DFT results

We ran harmonic transition-state theory on optB88-vdW//rev-vdW-DF2 on the elementary step Si(CH3)2* + * → SiCH3* + CH3* on W(110) (remark: the same calculation in rev-vdW-DF2 missed its lab check on barriers) and found that its log10 of the forward rate coefficient in s⁻¹ at 200 °C is 11.1, its log10 of the forward rate coefficient in s⁻¹ at 300 °C is 11.4, its log10 of the forward rate coefficient in s⁻¹ at 400 °C is 11.6 and its common logarithm of the rate constant of the back reaction in s⁻¹ per site, at 300 °C and unit coverages is 2.9.
We ran r²SCAN+rVV10 on one NH3 molecule in amorphous SiO2 (at one cell's lowest site, centred 2.29 Å from the nearest atom of the undisturbed glass, closest contact H to O 1.88 Å, at rest) (remark: a learned potential made the glass) and found that its harmonic wavenumber ν̃ of the highest-frequency guest mode in a rigid glass matrix is 3540 cm^-1, its 2nd highest guest harmonic frequency in the frozen-host approximation is 3500 cm^-1, its 3rd highest harmonic vibrational wavenumber of the guest in the rigid glass is 3400 cm^-1, its ω_harm of the guest (4th highest mode, fixed host) is 1650 cm^-1, its ω_harm of the guest (5th highest mode, fixed host) is 1620 cm^-1 and its ω_harm of the guest (6th highest mode, fixed host) is 1310 cm^-1.
We ran HISS on a-InGaZnO (In:Ga:Zn = 1:3:2) with one O atom replaced by N (original local environment of the O site: 2 Ga at 1.84 and 2.01 Å, 2 Zn at 1.98 and 2.16 Å) (remark: a learned potential made the glass; not checked against measurements, and a related check on crystals missed; a single hole may be bound too weakly; one site in one model) and found that its trap depth Ec − Et (0/+) is 1.08 eV, its trap depth Ec − Et (−/0) is 1.70 eV, its trap level Et − Ev (0/+) is 2.75 eV and its trap level Et − Ev (−/0) is 2.13 eV.
When the reaction Ni* + 2 Cl* + 2 CH4(g) → Ni(CH3)2(g) + 2 HCl(g) at the added Ni atom (originally bonded to 4 Cl) on NiCl2(10-14) slab with one more NiCl2 unit (1.44 nm² supercell) is calculated with r²SCAN+rVV10 (remark: this method missed its lab check on which materials etch; another spin state is close in energy), the overall reaction energy per atom removed is 5.12 eV.
When the gas-phase reaction BH2Me → BHMe + H is calculated with r²SCAN-D4//PBE0-D3(BJ) (remark: not checked against measurements), the BDE at 298 K is 415.0 kJ mol⁻¹.
When a C atom (bonded to 3 H and C) of intact adsorbed Si(nPr)Cl3 on bare Mo(110) surface (areal coverage of 0.89 per square nanometer) is calculated with RPBE ΔSCF on r²SCAN+rVV10 geometries (remark: not checked against measurements; at best metastable, as a reacted form is lower), the core-level C 1s binding-energy shift (relative to C bonded to 3 H and C in gaseous Si(nPr)Cl3, after adding the adsorbate-free surface's work function) is -1.41 eV.
When the etch step HCl(g) → Cl (on 1 Ti) + H (on 1 N) (HCl splitting its H-Cl bond, starting over Ti and N) on adsorbate-free TiN(100) (1.16 nm² supercell) is calculated with rev-vdW-DF2//r²SCAN+rVV10 (remark: not checked against measurements), the energy change from the separated reactants to the product is -1.20 eV.
We ran PBEsol on r²SCAN+rVV10 geometries on an unsupported 4-cation-layer slab model of the rutile (P42/mnm) SnO2 (100) surface (clean surface) (remark: not checked against measurements) and found that its γ_surf (mean of both faces) is 1.3 J/m2, its total energy minus that of the bulk rutile (P42/mnm) phase is 602.1 meV per cation and its absolute electrostatic potential energy difference between the vacuum regions on either side of the slab is 0.00 eV.
When the reaction O-[C3H9Si]* + HfCl4 → O-HfCl3* + [C3H9Si]Cl at a full inhibitor layer of (dimethylamino)trimethylsilane (bound by SiMe3(NMe2) + H* → SiC3H9* + C2H7N; 3.4 per nm²) on amorphous InGaZnO4 surface bearing 6.9 OH groups per nm² (at a gas pressure of 10 Pa, in a 1.16 nm² simulation cell) is calculated with transition-state theory on r²SCAN+rVV10 (remark: not checked against measurements; one patch of a glass that a learned potential made; the slab has a lower form; with estimated vibrations), the log10 of the attempt frequency for reaction from the adsorbed state in s⁻¹ at 250 °C is 10.6 and the log10 of the first-order rate constant for reaction of the adsorbed species, in s⁻¹, at 250 °C is -6.8.
When the gas-phase reaction AlMe2Cl(NHMe2) → AlMe2Cl + HNMe2 is calculated with a collision-limit estimate on ωB97M(2)//PBE0-D3(BJ) (remark: not checked against measurements), the log10 of an upper bound on the high-pressure rate constant in s⁻¹ at 200 °C is 4.0, the log10 of an upper bound on the high-pressure rate constant in s⁻¹ at 300 °C is 6.5 and the log10 of an upper bound on the high-pressure rate constant in s⁻¹ at 400 °C is 8.3.
We ran HSE06 on a vacancy on the gallium sublattice in monoclinic gallium oxide (charge 0, spin 1/2, on the Ga site with 4 O at a mean 1.84 Å, about C1 symmetry, nucleus: Ga with 6 O at 1.92 to 2.20 Å, 2.2 Å from the atom with the most spin) (remark: this charge is never the stable one; the isotropic part lacks core polarization) and found that its gallium-69 contact hyperfine constant is -18.0 MHz and its anisotropic part (A∥ − a_iso)/2 of the ⁶⁹Ga hyperfine interaction is 0.65 MHz.
When a Zn atom (bonded to 4 O at 1.90 to 2.02 Å) in amorphous In-Zn oxide (In:Zn = 1:5) (defect-free, quenched sample 2) is calculated with HSE06 on r²SCAN geometries (remark: such values missed their lab check; a learned potential made the glass), the ⁶⁷Zn C_Q is 19.8 MHz.
When a vacancy on the carbon sublattice complexed with substitutional arsenic on the silicon site in 4H-silicon carbide (4H polytype, charge +1, on the C site with 4 Si at 1.88 to 1.90 Å and the Si site with 4 C at 1.89 to 1.90 Å, atom: As with 3 C at 1.97 Å, part of the defect) is calculated with r2SCAN (remark: the vacancy's electrons may be shared out unevenly), the QTAIM atomic charge of As in the ground state is 0.70 e.
We ran r²SCAN on HSE06 geometries on fluorine at an interstitial site complexed with substitutional phosphorus on the nitrogen site in gallium nitride (GaN) (charge 0, spin 1/2, about Cs symmetry, nucleus: Ga with 3 N at 1.92 to 1.95 Å, 1 F at 2.11 Å and 1 P at 2.35 Å, 2.35 Å from the atom with the most spin) (remark: this charge is never the stable one; the isotropic part lacks core polarization; in a test radical the isotropic part was over 25% off the all-electron value) and found that its gallium-69 contact hyperfine constant is 10.6 MHz and its anisotropic part (A∥ − a_iso)/2 of the ⁶⁹Ga hyperfine interaction is 20.2 MHz.
We ran r2SCAN on a carbon vacancy in diamond (carbon) (total magnetic moment 1 μB for q = +1 and 0 μB for q = 0) (remark: the spin is unsure; may be a broken-symmetry spin state; such values missed their lab check) and found that its FWHM at 0 K of the luminescence from electron capture by a centre of charge +1 is 0.23 eV.
When a 4-atom Pd cluster on monolayer WSe2 (unreacted with the surface) is calculated with rev-vdW-DF2 (remark: the same calculation in r2SCAN+rVV10 missed its lab check), the energy of the heaped or upright form less the flat-lying form is -0.24 eV.
When oxygen at an interstitial site complexed with nitrogen at an interstitial site in silicon (Si) (charge 0, spin 1/2, about Cs symmetry, nucleus: O with 2 Si at 1.64 to 1.66 Å, part of the defect, 2.87 Å from the atom with the most spin) is calculated with HSE06 (remark: this charge is never the stable one), the smallest-magnitude principal value of the ¹⁷O hyperfine tensor is -13.2 MHz, the ¹⁷O principal hyperfine coupling constant (middle by magnitude) is -13.4 MHz, the ¹⁷O A-tensor eigenvalue of largest magnitude is -14.2 MHz and the core-polarization contribution to the ¹⁷O isotropic hyperfine coupling constant is -0.12 MHz.
When substitutional arsenic on the nitrogen site in aluminum nitride (AlN) (neutral defect, directionally averaged) is calculated with PBEsol (partly with r²SCAN force constants) + T-matrix and Boltzmann transport (remark: the same calculation in r2SCAN missed its lab check), the κL at 300 K with 1 × 10¹⁷ defects/cm³ is 311 W m⁻¹ K⁻¹, the lattice thermal conductivity (LTC) with 1 × 10^18 defects/cm^3 at T = 300 K is 298 W m⁻¹ K⁻¹, the lattice thermal conductivity κl (300 K, 1e19 defects/cm³) is 239 W m⁻¹ K⁻¹, the lattice heat conductivity for 1 × 10²⁰ defects per cubic centimetre at 300 K is 120 W m⁻¹ K⁻¹ and the phonon thermal conductivity at 300 K and a defect density of 1 × 10²¹ cm⁻³ is 38.1 W m⁻¹ K⁻¹.
When an isolated ZrO2(111) slab of 4 cation planes built from the cubic P-43m phase (pristine surface, fixed symmetry) is calculated with r²SCAN on r²SCAN+rVV10 geometries (remark: not checked against measurements; keeps its phase only while its symmetry is held), the γ_surf (mean of both faces) is 1.2 J/m2, the E − E(bulk monoclinic P21/c) is 521.4 meV per cation and the absolute electrostatic potential energy difference between the vacuum regions on either side of the slab is 0.06 eV.
When HfO2:B (6.25 cat%) in the monoclinic P21/c phase with compensating V_O on 1.56% of sites (cell and ions relaxed to zero stress, single Hf30B2O63 SQS cell) is calculated with LDA (remark: not checked against measurements), the calculated VBM–CBM gap (counting any defect levels) is 4.0 eV.
When the gas-phase reaction BCl2(NHEt) → BCl2 + NHEt is calculated with a collision-limit estimate on ωB97M(2)//PBE0-D3(BJ) (remark: not checked against measurements), the log10 of an upper bound on the high-pressure rate constant in s⁻¹ at 200 °C is -41.8, the log10 of an upper bound on the high-pressure rate constant in s⁻¹ at 300 °C is -31.1 and the log10 of an upper bound on the high-pressure rate constant in s⁻¹ at 400 °C is -23.6.
We ran r²SCAN+rVV10//rev-vdW-DF2 on the reaction Ru(dmbd)(CO)3* → Ru(CO)3* + dmbd* on Ru(0001) (dmbd: 2,3-dimethylbutadiene) (remark: the same calculation in rev-vdW-DF2 missed its lab check; the path may rise further; only an estimate, as no saddle converged) and found that its apparent activation energy relative to the gas-phase reactant is -3.06 eV.
When an H atom (of a hydroxyl; nearest O at 1.003 and 1.61 Å; its O has In at 2.10 Å (which has 6 O), Zn at 2.15 Å (5 O), In at 2.38 Å (5 O)) at an O vacancy holding two H (charge +2; as one H on metal and a hydroxyl; the missing O was bonded to 2 In and 2 Zn; nearest metals In at 2.2 Å, In at 2.6 Å, Zn at 2.7 Å, Zn at 3.0 Å and In at 3.8 Å) in In-Ga-Zn oxide (amorphous, 2:1:2 metal atomic ratio) is calculated with r2SCAN (remark: such values missed their lab check, which had only other elements; a learned potential made the glass; the structure isn't a minimum in HSE06), the ²H NMR quadrupolar coupling parameter C_Q is 0.183 MHz and the ηQ is 0.01.
When the etch step *NiF + *F → NiF2(g) (the Ni is an adatom, and takes F from the terrace) on NiAl(110) with 1.1 F per square nanometre adsorbed on its terrace (0.92 nm² supercell) is calculated with r²SCAN+rVV10 (remark: not checked against measurements), the reaction energy to the adsorbed products, before desorption is -0.10 eV and the ΔE_rxn with the product adsorbed in its lowest-energy form found is -0.40 eV.